B substituting for Si (site 4 of 7) in Sn2GeSi7 (space group Cm) (14.3% B) was studied in DFT-PBE, where its lattice constant a equals 20.49 Å, its lattice constant b equals 3.848 Å, its lattice constant c equals 5.658 Å, its mean distance from the doped site to its 4 nearest neighbours equals 2.185 Å and its change in volume per atom equals -8.350 %.
Within PBE+D3(BJ), Sc replacing Zr in ZrNbS3Te (space group P3m1, trigonal) (1 in 4) is found to have a lattice constant a of 3.425 Å, a lattice constant c of 12.51 Å, a mean distance from the doped site to its 3 nearest neighbours of 2.459 Å and a change in volume per atom of 0.132 %.
Ga replacing Co (14-fold site) in Ru2Co3Si5 (space group P4/mmm, tetragonal) (1 in 12) was studied in DFT-PBEsol, where its lattice constant a equals 2.896 Å, its lattice constant c equals 13.62 Å, its mean distance from the doped site to its 14 nearest neighbours equals 2.656 Å and its change in volume per atom equals 1.919 %.
Sn substituting for Ti in Hf3Ti2N5 (space group R-3m) (16.7% Sn) was studied in DFT-PBEsol, where its lattice constant a equals 3.129 Å, its lattice constant c equals 38.17 Å, its mean distance from the doped site to its 6 nearest neighbours equals 2.185 Å and its change in volume per atom equals 2.266 %.
Within DFT-PBE, ordered In0.6Ga0.4 (space group I4/mmm, tetragonal) is found to have a lattice constant a of 3.310 Å and a lattice constant c of 21.74 Å.
Within DFT-PBE, W replacing Ti in TiCoNiAl (space group P4mm, tetragonal) (12.5% W) is found to have a lattice constant a of 2.827 Å, a mean distance from the doped site to its 14 nearest neighbours of 2.735 Å and a change in volume per atom of -1.329 %.
Within DFT-PBE, Na2CoRuO4 (space group C2/m) is found to have a lattice constant a of 10.95 Å, a lattice constant b of 3.028 Å, a lattice constant c of 5.298 Å, a density of 5.173 g/cm³, a mean distance to the nearest neighbour of 2.132 Å and a β of the conventional cell of 99.34 °.
Within DFT-PBE, ordered Si1.5Ge0.5C (space group I-4m2, tetragonal) is found to have a lattice constant a of 3.274 Å and a lattice constant c of 14.97 Å.
In replacing Ga (site 3 of 3) in ordered Ga1.5Al0.5O3 (space group Cm, monoclinic) (1 in 9) was studied in DFT-PBEsol, where its lattice constant a equals 12.20 Å, its lattice constant b equals 3.033 Å, its lattice constant c equals 5.834 Å, its mean distance from the doped site to its 4 nearest neighbours equals 2.014 Å and its change in volume per atom equals 2.405 %.
Within DFT-PBEsol, a substitutional In impurity in Si (space group I41/amd, tetragonal) (under +1% of biaxial strain in the (001) plane, 1 in 54) is found to have a lattice constant a of 3.881 Å, a lattice constant c of 5.412 Å, a mean distance from the doped site to its 4 nearest neighbours of 2.516 Å and a change in volume per atom of 0.396 %.
Within DFT-r2SCAN, ordered In0.4Al0.6As0.4Sb0.6 (space group Cm, monoclinic) is found to have a lattice constant a of 14.28 Å, a lattice constant b of 4.330 Å and a lattice constant c of 10.64 Å.
Bi replacing S (next to 3 Mo) in MoHfS4 (space group P-6m2, hexagonal) (25% Bi) was studied in PBE+D3(BJ), where its lattice constant a equals 3.398 Å, its lattice constant c equals 12.49 Å, its mean distance from the doped site to its 3 nearest neighbours equals 2.986 Å and its change in volume per atom equals 8.514 %.